{"compound": "Ni4Co2FeMn", "space_group": "Pmm2, #25", "system": "-1.5% (001) biaxial strain", "method": "MEAM (force field)", "atomic volume [Å3/atom]": 11.1}
{"compound": "Sn2GeSeTe2", "space_group": "P3m1, #156", "method": "PET-MAD-S 1.6 (machine-learned potential)", "polycrystalline shear modulus in the Voigt-Reuss-Hill approximation [GPa]": 18.43, "aggregate Young's modulus Y (VRH) [GPa]": 45.33, "C11 [GPa]": 67.15, "C12 [GPa]": 16.70, "C13 [GPa]": 20.22, "C33 [GPa]": 26.94}
{"compound": "Co3Ru2Si10", "space_group": "R-3m, #166", "system": "under 5 GPa", "method": "MACE-MPA-0 (machine-learned potential)", "atomic volume [Å3/atom]": 13.5}
{"compound": "NaAu3VTe4", "space_group": "P-43m", "method": "LDA", "near-Fermi-level density of states (DOS, window half-width ≈ 0.2 eV) [states/eV per atom]": 0.485, "spin polarization near the Fermi level [%]": 99.37, "maximum spin magnetic moment on a single atom [Bohr magnetons]": 1.158}